First-principles data

* HfTa4NbN6 [Cm]: r2SCAN meta-GGA (remark: doubtful: it includes the strain energy of another functional's geometry) formation energy from the elements -1.21 eV/atom
* In₄P₂AsSb [#25]: DFT (PBEsol) average volume per atom 28.2 Å3/atom
* MgZn₂Te₃ [#44], Al(Zn) center, sublattice concentration 1/10: AM05 calculated largest energy gap near the Fermi level 1.518 eV, calculated gap between the highest occupied and lowest unoccupied levels 0.000 eV
* TiPtSi₂ [#31]: PET-MAD-S 1.6 (machine-learned potential) (remark: without LO-TO splitting) maximum zone-center phonon frequency (no LO-TO splitting) 376 1/cm
* CdI2-type MgCl₂, 2D form, 2 monolayers: PBE+D3(BJ) E_vac − E_VBM 8.19 eV
* Ti₂CN [#166], neutral Vac(Ti) center, 28 atoms per supercell, pure elements as reference: r2SCAN meta-GGA defect formation energy 5.76 eV
* InGaAl₁₀As₁₂ [#38]: GFN1-xTB (tight binding) shear modulus (VRH average) 25.33 GPa, Young's modulus (Voigt–Reuss–Hill average) 67.38 GPa, highest Gamma-point phonon wavenumber of the calculated cell 367.7 1/cm, formation energy referenced to the Pmm2 phases of GaAl₅As₆ and InAl₅As₆ -4.950 meV per atom, isotropic Poisson ratio (VRH) 0.330, empirically predicted hardness H_V 3.824 GPa
* InAl₅N₆ [#8]: DFT (PBEsol) calculated band-gap energy 2.60 eV
* In2SeS [P-6m2], Zn substituting for In (next to 1 In and 3 S), 25% Zn: PBE+D3(BJ) length of lattice vector a 3.933 Å, lattice constant c 15.54 Å, mean dopant–neighbour distance over the 4 closest atoms 2.410 Å, atomic volume change ΔΩ/Ω_0 -5.335 %
* tetragonal perovskite SrZrO₃: PBE0@PBE calculated band-gap energy 6.34 eV
* PtPdSi [#119], Au(Pt) center, sublattice concentration 1/8: MS2 DOS within ~0.4 eV of E_F 0.424 states/eV per atom
* K₂MoO₄ [#2]: r²SCAN+rVV10 calculated largest energy gap near the Fermi level 4.736 eV, calculated gap between the highest occupied and lowest unoccupied levels 4.736 eV
* α-WB [I41/amd], (110) surface, 5.6 Å film: PET-OMat-S (machine-learned potential) surface energy 2.57 J/m²
* GeSi₂C₂Sn [#44]: DFT (PBEsol) length of lattice vector a 3.117 Å, lattice constant b 11.40 Å, lattice constant c 4.981 Å, D_calc 5.096 g/cm³, mean nearest-neighbour distance 2.044 Å, minimum atomic pair distance r_min 1.863 Å
* Mg₂SnSiN₄ [#7]: MACE-MPA-0 (machine-learned potential) average volume per atom 12.6 Å3/atom
* CaN₂ [#139], C(N) center, sublattice concentration 1/16: r2SCAN meta-GGA length of lattice vector a 3.595 Å, lattice constant c 5.992 Å, d_avg (doped site to nearest atom) 1.205 Å, atomic volume change ΔΩ/Ω_0 1.386 %
* Ga4TeSe3 [P3m1], neutral Se-on-Te antisite, 32-atom cell: PBE+D4 calculated largest energy gap near the Fermi level 0.458 eV, calculated gap between the highest occupied and lowest unoccupied levels 0.458 eV
* CsY, (10-10)-oriented slab, with a thickness of about 8 Å: DFT-LDA E_vac − E_F 2.46 eV
* RbO [#71], (100) facet, 4.2 Å slab: DFT (PBEsol) surface energy 0.36 J/m²
* antifluorite Na₂Se, (110) facet, 4.8 Å slab: HSE06@PBE calculated direct band gap 2.973 eV
* Co₄Ni₃Cu₅ [#25]: DFT-LDA net spin moment 0.66 Bohr magnetons per atom
* BP, O(P) center in a sheet, sublattice concentration 1/16: DFT-LDA calculated gap between the highest occupied and lowest unoccupied levels 0.000 eV
* MgCoO2 [Pmn21], (100) surface, 4.9 Å film: DFT (PBE) (remark: not the ground state) mean nearest-neighbour distance 1.897 Å, vertical distance between the film's topmost and bottommost nuclei 3.327 Å, minimum atomic pair distance r_min 1.851 Å
* MgZn3O4 [Cm], (010) surface, 8.1 Å film: optB88-vdW E_vac − E_VBM 6.16 eV
* FeSi [#194]: DFT (PBE) calculated band-gap energy 0.00 eV [expt.: FeSi (ε, B20, P213): band gap = 0.06 eV]
* InGaS₂ [#160], 2D form, 2 monolayers: HSE06@PBE (remark: doubtful) electron affinity (EA) 3.99 eV
* shcherbinaite (V₂O₅), (010) facet, 5.8 Å slab: DFT (PBEsol) E_vac − E_VBM 6.67 eV
* Si₄GeC₃ [#215]: DFT (PBEsol) speed of sound (shear waves, polycrystal) 5.407 km s⁻¹, Debye temperature (elastic) 766.3 K
* In₄SbAs₃ [#215]: r2SCAN meta-GGA formation energy referenced to the F-43m phases of InAs and InSb 19.69 meV per atom
* VO₂ [#62], (010) facet, 3.9 Å slab: DFT (PBE) net spin moment 0.33 Bohr magnetons per atom
* GeSi3 [Fmm2], (100) surface, 9.7 Å film, hydrogen-capped: DFT-LDA surface energy γ relative to the bulk crystal and gas-phase H₂ 0.065 J/m²
* cubic diamond (C), (111) facet, hydrogen-terminated film, 10.3 Å thick: r2SCAN meta-GGA electron affinity (EA) 0.44 eV